rev-vdW-DF2 gives cyclo[CCCHCHCHCH]_ad + O_ad → cyclo[CCCCHCHCH]_ad + OH_ad on the (211) surface of Rh (remark: this method missed its lab check) a reaction barrier referenced to the separately adsorbed reactants of 1.63 eV.
r2SCAN predicts that Mn at the coincidence-lattice interface between Rh(111) and Si-terminated 3C-SiC(111) (substituting for Rh 1.0 Å from the interface plane, one solute atom per 0.75 nm², matched at 4:3 surface cells, rotated by 30°, SiC strained by 0.7% and 0.7%) (remark: not checked against measurements; an idealized interface, with no sites tried inside the SiC) has a ΔE_seg (bulk Rh substitutional reference, negative = exothermic segregation) of -0.18 eV.
r2SCAN predicts that the 9 non-hydroxyl O atoms (those within 4 Å of the defect) at interstitial H (charge -1; as a hydroxyl; nearest metals Zn at 2.2 Å, Zn at 2.4 Å, Zn at 2.4 Å, Ga at 2.6 Å and In at 2.9 Å) in amorphous In-Ga-Zn oxide (In:Ga:Zn = 1:1:4) (remark: not checked against measurements; a learned potential made the glass; it may ionize in a larger cell; metals trap two of the electrons, and in HSE06 such forms are almost never as stable as charge +1; without the cell's charged background, about 0.2 eV higher per unit of positive charge) has an average defect-induced change in the initial-state O 1s binding energy of the same atoms of -0.20 eV.
r2SCAN gives a Si dangling bond (backed by three O) with added Br near the interface of SiO2 on Si(001) (3.1 Å into the amorphous SiO2 from interface 1) (remark: one site in one model; the site was built around H, so may be tight; a lower structure may be missing; not checked against measurements) a Br binding energy at fixed charge state q = 0 (free-atom reference, positive = bound) of 4.39 eV, a binding energy referenced to a single Br atom in vacuum (p-type limit with EF at the Si VBM, positive for exothermic binding) of 4.39 eV, an energy required to remove Br as a free atom with EF at the center of the Si bandgap of 4.39 eV and a Br detachment energy to a free atom (electron chemical potential at the Si conduction band bottom, positive if bound) of 4.39 eV.
r2SCAN + one-dimensional multiphonon theory with HSE06 coupling predicts that an In_Si center in 4H-silicon carbide (P6_3mc) (on the hexagonal site of Si, net spin 1 μB at charge 0 and 0 μB at charge -1) (remark: from an extrapolated curve; near or past the s-wave limit, so it only shows fast capture; such values missed their lab check badly, and real capture can be far faster) has a σp(T = 300 K) for direct multiphonon capture of a hole at a defect of charge -1 of 1.9e-13 cm².
transition-state theory on optB88-vdW//r2SCAN+rVV10 predicts that the reaction [C6H6N]* + W(CO)6 → [C6H6N]W(CO)5* + CO at a full inhibitor layer of aniline (bound by aniline + OH* → C6H6N* + H2O; 4.5 per nm²) on amorphous Al2O3 with 7.2×10¹⁴ OH/cm² (1.11 nm² cell, gas at 10 Pa) (remark: not checked against measurements; a structure isn't fully relaxed; from a constrained structure, not a true saddle; one patch of a glass that a learned potential made; the slab has a lower form; with estimated vibrations) has an Arrhenius parameter Ea for the rate constant from the adsorbed state at 250 °C of 4.94 eV, a log10 k_fwd (k_fwd in s⁻¹, adsorbed reactant) at 250 °C of -35.5 and a log10 of the reactive sticking probability at 250 °C of -48.5.
ωB97X-D3(BJ) predicts that gaseous In(NHMe)3 (name: tris(methylamido)indium) has a zero-point energy correction of 4.369 eV.
DD-r2SCAN + one-dimensional multiphonon theory with HSE06 coupling gives W on Sn's site in rutile SnO2 (P42/mnm) (net spin 0 μB at charge +2 and 1 μB at charge +1) (remark: such values missed their lab check badly, and real capture can be far faster) a direct nonradiative multiphonon electron capture cross section at T = 300 K, initial charge state +2 of 1.2e-14 cm².
r2SCAN on r2SCAN+rVV10 geometries predicts that a free-standing (110) film of 7 cation layers cut from zinc blende (F-43m) AlN (indexed on a 4.4 × 4.4 × 4.4 Å cell, bare) (remark: not checked against measurements) has a specific surface energy (mean of both faces) of 2.5 J m⁻², an E − E_bulk(wurtzite, P63mc) of 659.8 meV per cation, an energy of the crystal that it was cut from relative to the bulk wurtzite (P63mc) phase of 48.1 meV per cation and an absolute value of the vacuum-level discontinuity across the film of 0.00 eV.
r2SCAN + a Boltzmann size-effect model gives rhombohedral calcium palladium germanide (Ca2Pd3Ge) (R-3m) (averaged over orientations, single crystal with fully diffuse surfaces) (remark: not checked against measurements; its bulk resistivity comes from a calculation that missed its lab check) a square-wire resistivity at 295 K and 5 nm linewidth of 60.9 μΩ cm, a square-wire resistivity at 295 K and 10 nm linewidth of 37.7 μΩ cm, a square-wire resistivity at 295 K and 20 nm linewidth of 25.9 μΩ cm and a square-wire resistivity at 295 K and 50 nm linewidth of 18.8 μΩ cm.
HSE06 on r2SCAN geometries gives interstitial C at the 90° Shockley partial in Si (Fd-3m) (Burgers vector 1/6⟨112⟩, line along ⟨110⟩, glide plane (111), core structure: glide set, with the double-period reconstruction, one defect per 15.4 Å of line) (remark: the same calculation in r2SCAN missed its lab check) a segregation energy to the dislocation for charge state 0, sign chosen so that positive means attraction of 1.87 eV and a segregation energy to the dislocation for charge state +1, sign chosen so that positive means attraction of 1.70 eV.
non-spin-polarized r2SCAN+rVV10//rev-vdW-DF2 predicts that the reaction Ti(NH2)Br* → TiBr* + NH2* on TiN(100) (remark: the same calculation in rev-vdW-DF2 missed its lab check; these minima needn't be the lowest) has an Ea,fwd (from the adjacent pre-TS minimum) of 2.036 eV and a reverse barrier from the local minimum just after the transition state of 0.009 eV.
LAK on r2SCAN geometries predicts that an O atom (bonded to 2 In and 1 Ga; 3.24 Å from the defect) at an O vacancy (charge 0; the missing O was bonded to 1 In, 1 Ga and 1 Zn; nearest metals In at 1.7 Å, Ga at 1.7 Å, Zn at 2.4 Å, Ga at 3.0 Å and Zn at 3.7 Å) in amorphous InGaZnO4 of low density (4.75 g/cm³) (remark: such values missed their lab check; a learned potential made the glass) has a ¹⁷O C_Q of 4.83 MHz.
rev-vdW-DF2 gives the molybdenum (110) surface with adsorbed CH (1.12 nm² cell) a Φ at 14.3 adsorbates per nm² of 4.21 eV and a q_Bader per adsorbate (average, 14.3 nm⁻²) of -0.75 e.
r2SCAN + transition-state theory predicts that interstitial H in amorphous In-Ga oxide (In:Ga = 2:1) (mean over samples) (remark: a learned potential made the glass; the activation energy is too high, to judge by measurements) has a log₁₀(D / cm² s⁻¹) in charge state +1 at 100 °C of -19.0, a log₁₀(D / cm² s⁻¹) in charge state +1 at 200 °C of -15.3, a log₁₀(D / cm² s⁻¹) in charge state +1 at 300 °C of -12.9 and a log₁₀(D / cm² s⁻¹) in charge state +1 at 400 °C of -11.2.
r2SCAN predicts that a Zn atom (bonded to 4 O at 1.92 to 2.05 Å) (the higher in coupling of 2 such) in amorphous In-Zn oxide (In:Zn = 1:1) (defect-free, quenched sample 2) (remark: such values missed their lab check; a learned potential made the glass) has a C_Q(⁶⁷Zn) of 23.7 MHz and an electric-field-gradient (EFG) asymmetry η of 0.58.